First-principles data

## C2H4_ad → 2 CH2_ad on Pt(111)
RPBE//rev-vdW-DF2 results
remark: not checked against measurements
reaction energy (each species adsorbed separately): 0.70 eV

## amorphous HfO2 with 6.7×10¹⁴ OH/cm², reaction [C6H13S]* + HfCp(NMe2)3 → NMe2* + [C6H13S]Hf(C5H5)(NMe2)2 (HfCp(NMe2)3 = (cyclopentadienyl)tris(dimethylamido)hafnium) at a full inhibitor layer of hexanethiol (bound by HexSH + OH* → C6H13S* + H2O; 4.2 per nm²), 1.19 nm² cell
ωB97M-V//r²SCAN+rVV10 results
remark: not checked against measurements; in the adsorbed product the ligand only bridges to the surface; one patch of a glass that a learned potential made; other bonds change too
reaction energy (from the separated reactants to the adsorbed products): 1.61 eV

## amorphous SiO2 with 4.1×10¹⁴ OH/cm², reaction O-H* + Ru(PhEt)(Et-chd) → O-Ru(PhEt)(Et-chd·H)* (Ru(PhEt)(Et-chd) = (1-ethyl-1,4-cyclohexadiene)(ethylbenzene)ruthenium) at a full inhibitor layer of trimethoxy(propyl)silane (bound by Si(nPr)(OMe)3 + H* → SiC5H13O2* + CH4O; 2.8 per nm²), less one molecule per cell,, 1.45 nm² cell
HSE06-D3(BJ)//r²SCAN+rVV10 results
remark: not checked against measurements; one patch of a glass that a learned potential made; the slab has a lower form
reaction energy (from the separated reactants to the adsorbed products): 0.21 eV

## bare W(110) slab, reaction CH3O3S* + H2O → MeSO3H + OH* at a full inhibitor layer of methanesulfonic acid (bound by MeSO3H → CH3SO3* + ½ H2; 6.1 per nm²), 1.48 nm² cell
rev-vdW-DF2//r²SCAN+rVV10 results
remark: r2SCAN+rVV10 missed its lab check on layers' densities and losses
reaction energy (from the separated reactants to the adsorbed products): 0.46 eV
reaction energy (from the separated reactants to the separated products): 0.45 eV
desorption energy of the gaseous product: -0.01 eV